tetragonal Y3Al2 (space group P4/mbm)
functional: rev-vdW-DF2
density of states within about 0.4 eV of the Fermi level: 1.245 states/eV per atom

orthorhombic NbCoGe(001) slab (space group Pnma), t_film = 3.5 Å
functional: HSE06
density of states within about 0.2 eV of the Fermi level: 0.616 states/eV per atom

tetragonal Fr2MgF4(100) slab (space group I4/mmm), t_film = 8.4 Å
functional: HISS
calculated band gap: 7.09 eV

cubic MgZrPdZn(110) slab (space group F-43m), t_film = 13.7 Å
functional: r2SCAN+SOC
density of states within about 0.2 eV of the Fermi level: 0.551 states/eV per atom

orthorhombic Mg4La2PtAg(110) slab (space group Amm2), t_film = 9.7 Å
functional: HSE06
work function: 3.44 eV

hexagonal Y3Rh3In2 (space group P6_3/mcm), neutral Y-site vacancy, 32-atom host supercell
functional: r2SCAN+SOC
density of states within about 0.4 eV of the Fermi level: 0.596 states/eV per atom

hexagonal Hf3Co2Au3 (space group P-62m)
functional: PBEsol
volume: 16.5 Å³/atom

orthorhombic LaLuNi2Sn (space group Cmmm)
functional: HSE06
remark: doubtful: it includes the strain energy of another functional's geometry
energy of mixing from La2Ni2Sn and Lu2Ni2Sn in the P4/mbm structure: 28.62 meV/atom

Ga4Ge2SeS (space group I-4)
functional: PBEsol
hole mass (harmonic mean over directions): 0.122 m_e
shear modulus (Hill average): 32.48 GPa
Young's modulus (Hill average): 82.82 GPa
highest zone-centre vibration of the computed cell: 294.5 cm⁻¹
energy of mixing from Ga2GeS and Ga2GeSe in the I-42d structure: 2.392 meV/atom
Poisson's ratio (Hill average): 0.275

monoclinic K2Y4Cu4Se9 (space group C2/m), neutral native Cu interstitial, 38-atom supercell, referenced to the pure elements
functional: SG4
remark: doubtful: it includes the strain energy of another functional's geometry
formation energy: 1.08 eV

monoclinic Hf3ZrS7Te (space group Pm), neutral interstitial H atom, 24-atom supercell, referenced to the pure elements
functional: r2SCAN+D3(BJ)
formation energy: 0.90 eV

tetragonal CuAl7 (space group P4/mmm), Co at the Cu position, 1 in every 4 substituted
functional: SOGGA11
density of states within about 0.4 eV of the Fermi level: 0.376 states/eV per atom

Ca3InGa, (001) film, about 8 Å thick ({110} on the underlying tetragonal axes), with Y for the outermost Ca
functional: PBEsol
remark: doubtful
density of states within about 0.2 eV of the Fermi level: 0.964 states/eV per atom

triclinic Ba2LiAgHfS5 (space group P-1)
functional: PBEsol
remark: doubtful: the cell and its end members may not have kept one structure
energy of mixing from Ba2Li2HfS5 and Ba2Ag2HfS5 in the C2/m structure: -1.920 meV/atom

orthorhombic SrMg5In2 (space group Immm), neutral Mg-on-In antisite, 24-atom supercell, referenced to the pure elements
functional: SevenNet-0 (machine-learned potential)
formation energy: 0.87 eV

orthorhombic Cu5Sn(100) slab (space group Cmmm), t_film = 5.7 Å
functional: r2SCAN+SOC
calculated band gap: 0.00 eV
measured: bulk Cu5Sn (phase not stated): band gap 0 eV (metallic, no gap)

monoclinic TaW2S6 (space group Cm), N at the S position (site 1 of 6), 1 in every 30 substituted
functional: r2SCAN+D3(BJ)
substitution energy: 1.77 eV

tetragonal RbMgBi(100) slab (space group P4/nmm), t_film = 12.4 Å
functional: PBEsol
ionization energy: 3.40 eV

cubic NaCdAs(110) slab (space group F-43m), t_film = 4.6 Å
functional: r²SCAN
ionization energy: 3.52 eV

Sc6NiGa5 (space group Cmmm), (010) surface, 6.9 Å film
functional: PBEsol
remark: doubtful: the result may have an error that comes from the set-up or the analysis
work function: 4.21 eV

rhombohedral Cd2Zn2S3Te (space group R3m)
functional: Stillinger-Weber (force field)
bulk modulus: 84 GPa

rhombohedral Na2BeGeCl6 (space group R3)
functional: PBEsol
elastic constant C44: 6.21 GPa
highest zone-centre vibration of the computed cell: 707.9 cm⁻¹
Poisson's ratio (Hill average): 0.321
longitudinal speed of sound in a polycrystal: 3.251 km/s
transverse speed of sound in a polycrystal: 1.669 km/s
elastic Debye temperature: 191.1 K

triclinic Hf3ZrS3Se5 (space group P1), I at the Se position (site 1 of 5), 1 in every 10 substituted
functional: r²SCAN
remark: doubtful
net spin moment of the cell: 0.282 μB
largest spin moment on one atom: 0.067 μB

HfTiTa2Ge2 (space group I4mm)
functional: PET-OMat-S (machine-learned potential)
volume: 17.9 Å³/atom